Computed values

## atomistic model 2 of SiO2 on the (110) surface of silicon, O atom (bonded to 2 Si at 1.61 to 1.62 Å with an angle of 122°; 3.3 Å from the defect's centre; 0.5 Å into the amorphous SiO2 from the interface) at a Si dangling bond (backed by three Si, a centre of the Pb family) (charge 0; spin moment 1 μB; 2.2 Å into the Si from the interface) in a stack
r2SCAN ΔSCF on HSE06 geometries results
remark: atoms' shifts narrowly missed their lab check; one small model of the interface; the mean of any spin-split line
ΔBE (O 1s, same atom, with defect minus without): -0.03 eV

## amorphous HfO2 with 6.7 OH per nm², O atom (in ClMoO2; bonded to Mo, and to Hf of the surface) of the adsorbed product of the step O-H* + MoO2Cl2 → O-MoO2Cl* + HCl, coverage 0.84 per nm²
r2SCAN ΔSCF on r2SCAN+rVV10 geometries results
remark: not checked against measurements; one small patch, and a learned potential made the glass; the product may have lower forms
ΔBE(O 1s) vs. O bonded to Mo in MoO2Cl2(g): -3.38 eV
O 1s BE shift, initial-state part (reference: O bonded to Mo in gas-phase MoO2Cl2): -2.15 eV
final-state effect on the O 1s core-electron binding energy shift from O bonded to Mo in gaseous MoO2Cl2: -1.23 eV

## amorphous GaZnO_x (Ga/Zn = 1/5), O atom (of a hydroxyl; neighbours Zn at 2.05 Å (which has 4 O), Zn at 2.06 Å (3 O), Zn at 2.22 Å (4 O); H at 0.975 Å; 0.98 Å from the defect) at an O vacancy holding two H (charge +2; as one H on metal and a hydroxyl; the missing O was bonded to 4 Zn; nearest metals Zn at 2.1 Å, Zn at 2.2 Å, Zn at 2.3 Å, Zn at 2.8 Å and Zn at 3.7 Å)
HSE06 ΔSCF on r2SCAN geometries results
remark: a learned potential made the glass; without the cell's charged background, about 0.2 eV higher per unit of positive charge
O 1s core-level shift (CLS) from the mean O binding energy in the pristine film: 1.58 eV

## amorphous oxide with a metal composition of In:Ga:Zn = 1:2:1, O atom (of a hydroxyl; neighbours Ga at 1.86 Å (which has 5 O), In at 2.14 Å (6 O), In at 2.61 Å (4 O); H at 1.006 Å; 1.01 Å from the defect) at interstitial H (charge -1; as a hydroxyl; nearest metals Ga at 2.3 Å, In at 2.4 Å, Ga at 2.6 Å, Zn at 2.6 Å and In at 2.6 Å)
HSE06 ΔSCF on r2SCAN geometries results
remark: a learned potential made the glass; metals trap two of the electrons, and in HSE06 such forms are almost never as stable as charge +1; includes a lasting rearrangement of the glass; without the cell's charged background, about 0.2 eV higher per unit of positive charge
O 1s core-level shift (CLS) from the mean O binding energy in the pristine film: 0.97 eV

## α-cristobalite SiO2(101) with 4.9 Q³ silanols/nm², O atom (in C2H7HfO2; bonded to C and Hf; accepting an H bond from O; one of 2 alike) of the adsorbed product of the step O-Hf(OMe)3* → O-HfH(OMe)2* + H2C=O (earlier: Hf(OMe)4 monomer binds at O-H and loses OMe as MeOH), 0.61 nm⁻² coverage
r2SCAN ΔSCF on r2SCAN+rVV10 geometries results
remark: not checked against measurements; the product may have lower forms
ΔBE(O 1s) vs. O bonded to C and Hf in Hf(OMe)4(g): 0.24 eV
initial-state part of the O 1s shift (relative to O bonded to C and Hf in gaseous Hf(OMe)4): 0.92 eV
final-state (screening) part of the O 1s shift (relative to O bonded to C and Hf in gaseous Hf(OMe)4): -0.68 eV

## pristine ruthenium (0001) substrate, O atom (in O2Ru; bonded to Ru) of reacted RuO4 (split into O2Ru (on Ru) and 2 × O (on Ru)), 0.99 nm⁻² coverage
PBEsol ΔSCF on r2SCAN+rVV10 geometries results
remark: not checked against measurements; other products may be lower
O 1s core-level shift (CLS) from O bound to Ru in gas-phase RuO4 after conversion to the vacuum scale by adding the adsorbate-free surface's work function: -4.75 eV

## p(2×2) asymmetric-dimer reconstruction of clean Si(100), O atom (bonded to C and Si, and to Si of the surface) of intact adsorbed Si(OEt)4, 0.85 nm⁻² coverage
PBEsol ΔSCF on r2SCAN+rVV10 geometries results
remark: not checked against measurements; at best metastable, as a reacted form is lower
O 1s core-level shift relative to O bonded to C and Si in gas-phase TEOS: 1.21 eV

## bare α-Al2O3(0001), O atom (in C2H3O2; bonded to C; accepting an H bond from O) of reacted acetic acid (split into C2H3O2 (on Al) and H (on O)), coverage 0.73 per nm²
HSE06 ΔSCF on r2SCAN+rVV10 geometries results
remark: not checked against measurements; other products may be lower
ΔBE(O 1s) vs. O bonded to C in AcOH(g): -1.14 eV

## GeO2 on Ge(111), O atom (bonded to 2 Ge at 1.75 to 1.79 Å with an angle of 135°; 0.6 Å into the amorphous GeO2 from the interface) in a stack
PBEsol ΔSCF on HSE06 geometries results
remark: atoms' shifts narrowly missed their lab check; one small model of the interface
O 1s BE shift (reference: mean peak position inside the amorphous GeO2 film): -0.99 eV
initial-state contribution to the O 1s core-level shift relative to the mean line inside the amorphous GeO2: -0.16 eV
final-state (relaxation) component of the O 1s chemical shift referenced to the mean peak position inside the amorphous GeO2: -0.83 eV

## SiO2 on 4H-SiC(0001) and (000-1), O atom (bonded to 1 C at 1.47 Å and 1 Si at 1.64 Å with an angle of 115°; bonded to the added C; 0.8 Å into the amorphous SiO2 from the interface at the Si face (0001) of 4H-SiC) at interstitial C (charge 0; 1.0 Å into the amorphous SiO2 from the interface at the Si face (0001) of 4H-SiC) in a stack
PBEsol ΔSCF on HSE06 geometries results
remark: atoms' shifts narrowly missed their lab check; one small model of the interface; a bond of the stack has broken
ΔBE (O 1s, same atom, with defect minus without): -0.33 eV
O 1s chemical shift due to initial-state effects, relative to the same atom in the defect-free system: 0.01 eV
final-state relaxation contribution to the O 1s BE shift vs. the same atom with no defect: -0.34 eV

## amorphous GaZnO_x (Ga/Zn = 2/1), O atom (neighbours Ga at 1.84 Å (which has 4 O), Ga at 1.86 Å (4 O), Ga at 2.03 Å (5 O); 2.8 Å from the defect) at interstitial H (charge -1; as H on metal; nearest metals Ga at 1.6 Å, Zn at 1.8 Å, Ga at 2.9 Å, Ga at 3.2 Å and Zn at 3.2 Å)
LAK ΔSCF on r2SCAN geometries results
remark: not checked against measurements; a learned potential made the glass; usually not the lowest form at this charge; includes a lasting rearrangement of the glass; without the cell's charged background, about 0.2 eV higher per unit of positive charge
O 1s core-level shift (CLS) from the mean O binding energy in the pristine film: 0.26 eV

## a-Hf0.5Zr0.5O2/a-SiO2 stack, O atom (bonded to 1 Si at 1.65 Å and 2 Hf at 2.07 to 2.27 Å; 0.1 Å into the amorphous SiO2 from the interface) in a stack
r2SCAN ΔSCF on HSE06 geometries results
remark: atoms' shifts narrowly missed their lab check; one small model of the interface; includes this model's interface dipole
O 1s BE shift (reference: mean peak position inside the amorphous Hf0.5Zr0.5O2 film): 1.06 eV